Simulation summary

ordered Ga0.2Al0.8P [R3m]
functional: DFT (PBEsol)
average electron effective mass: 0.33 mₑ

NaSc2AgO4 [C2/m]
functional: DFT (PBE)
average electron effective mass: 0.48 mₑ

ordered Hf0.5Zr0.5O2 [P-4m2]
functional: r2SCAN meta-GGA
average electron effective mass: 0.89 mₑ

clinoenstatite (MgSiO3) [P21/c], +0.8% biaxial strain in the (010) plane
functional: DFT (PBEsol)
average electron effective mass: 0.42 mₑ

Y2ScAlO6 [P4/mmm], in the unit cell of Bi2ScAlO6
functional: DFT (PBE)
average electron effective mass: 0.53 mₑ

Cd2As3I [C2/c], +1.5% biaxial strain in the (001) plane
functional: DFT (PBE)
average electron effective mass: 0.26 mₑ

beta-Si3N4, P = 6 GPa
functional: GFN1-xTB (tight binding)
average electron effective mass: 1.24 mₑ
expt.: Si3N4 (amorphous): electron mass 0.5 m_e (film, approximate value)

CsFeBr4 [P4/mmm]
functional: r2SCAN meta-GGA
remark: doubtful
average electron effective mass: 2.83 mₑ

ordered Mg0.5Cd0.5SnO3 [R3], +0.5% isotropic strain within the (0001) plane
functional: DFT (PBEsol)
average electron effective mass: 0.22 mₑ

ordered In0.25Al0.75N [Cm], under uniaxial strain of +3% in the [010] direction, other dimensions fixed
functional: LAK
average electron effective mass: 0.26 mₑ

ScYN2 [P4/mmm]
functional: LAK
remark: doubtful
average electron effective mass: 0.27 mₑ

LaYAl2O6 [P4/mmm]
functional: DFT (PBE)
average electron effective mass: 0.50 mₑ

PtSe2, free-standing 2D crystal, uniaxial strain of +1% in the sheet plane, transverse to the shortest primitive vector
functional: DFT (PBEsol)
remark: doubtful
average electron effective mass: 0.28 mₑ

GaSbS3 [C2/m]
functional: DFT-LDA
remark: doubtful
average electron effective mass: 0.48 mₑ

Mg2CdCaSe4 [Cm], (001)-plane biaxial strain: +3%, cell clamped out of plane
functional: PBE+D3(BJ)
average electron effective mass: 0.19 mₑ

Li2CuW2O8 [P-1], +3% uniaxial strain along [100], other dimensions held
functional: revPBE
average electron effective mass: 1.33 mₑ

AlB7N8 [Imm2], P = 8 GPa
functional: PBE+D3(BJ)
remark: doubtful
average electron effective mass: 0.99 mₑ

BiFeO3 [R3m]
functional: DFT (PBE)
average electron effective mass: 1.95 mₑ

Ga6N5P [P-6m2]
functional: PBE+D3
remark: doubtful: the gap is so narrow that the bands may be inverted
average electron effective mass: 0.14 mₑ

hexagonal BN, uniaxially strained by -1% along [11-20]
functional: DFT-LDA
average electron effective mass: 0.51 mₑ

Sr3ZrTi2O9 [P4/mmm], +1% isotropic strain within the (110) plane
functional: r2SCAN meta-GGA
average electron effective mass: 0.69 mₑ

ordered Sc0.25In0.75N [Cm]
functional: r2SCAN meta-GGA
average electron effective mass: 0.15 mₑ

Ba2TiZrO6 [P4/mmm], +2% uniaxial strain along [100], other dimensions held
functional: PBEsol+U
average electron effective mass: 0.64 mₑ

Ag6STeBr2 [C2]
functional: DFT (PBE)
average electron effective mass: 0.11 mₑ

CaCO3 [Pnma]
functional: DFT (PBE)
average electron effective mass: 1.39 mₑ

GaAl2PAs2 [Cm]
functional: PBE+D3
remark: doubtful
average electron effective mass: 0.35 mₑ

trigonal Se [P3121], +2% biaxial strain in the (0001) plane
functional: r²SCAN+D3(BJ)
average electron effective mass: 0.26 mₑ

Cs6OBr4 [R-3c], -0.75% isotropic strain within the (10-10) plane
functional: DFT (PBEsol)
average electron effective mass: 0.36 mₑ

2H-MoTe2, uniaxially strained by +2.4% along [1-100]
functional: vdW-DF-cx
remark: doubtful
average electron effective mass: 0.52 mₑ

AlBN2 [Amm2]
functional: rev-vdW-DF2
average electron effective mass: 0.44 mₑ

ordered Ga0.5Al0.5N [P3m1]
functional: DFT (PBEsol)
average electron effective mass: 0.24 mₑ

ordered KCl0.75Br0.25 [R-3m], (0001)-plane biaxial strain: +3%, cell clamped out of plane
functional: DFT (PBEsol)
average electron effective mass: 0.43 mₑ